DFT results

crystal	space group	system	method	remark	result
Fe2Si8As3P5	P1	P1 chemical order, 42% hetero-pairs	DFT-HSE06	-	ρ 4.007 g cm⁻³; average distance from each atom to its closest neighbor 2.261 Å; unit-cell edge length a 6.111 Å; lattice constant b 6.290 Å; c 8.625 Å
TeS	P1	at 1.5 GPa	DFT-PBEsol	-	relative change in volume ΔV/V_0 -5.230 %
Y5NiSe4	I4/m	+2.4% biaxial strain in the (001) plane, other dimensions held	MACE-MPA-0 (machine-learned potential)	-	elastic strain energy 12.42 meV atom⁻¹; avg. in-plane stress (+ = tension) 3.167 GPa
Nb2HfP	Cmcm	-	DFT-PBEsol	-	mean density of states in a window of roughly ±0.2 eV centred on E_F 0.455 states/eV per atom
Al12Mo	Im-3	-	PET-OMat-S (machine-learned potential)	-	E_form -0.13 eV per atom
CoOsCaC2	I-4m2	-	DFT (LDA)	-	average volume per atom 12.5 A^3/atom
SnCoAg2S4	I-4	biaxial ε_∥ = -0.5%, (001) plane	DFT-r2SCAN	-	average volume per atom 22.5 A^3/atom
Zn3Ge	Immm	-	vdW-DF	-	mean density of states in a window of roughly ±0.4 eV centred on E_F 0.285 states/eV per atom
NiCoSi	Pnma	at 20 GPa	GFN1-xTB (tight binding)	doubtful: it relaxed to a cell whose proportions differ from the given one's by over 8%	average volume per atom 10.1 A^3/atom
AlIrBaO6	P-31m	-	SevenNet-l3i5 (machine-learned potential)	-	average volume per atom 14.8 A^3/atom
LiAg2F4	Fd-3m	-	DFT-r2SCAN	-	average volume per atom 13.6 A^3/atom
NbSTe	F-43m	in the PtSTe lattice	DFT-r2SCAN	-	mean density of states in a window of roughly ±0.4 eV centred on E_F 0.691 states/eV per atom; elastic stiffness coefficient c11 16.06 GPa; elastic stiffness coefficient c12 58.01 GPa; elastic stiffness coefficient c44 -21.39 GPa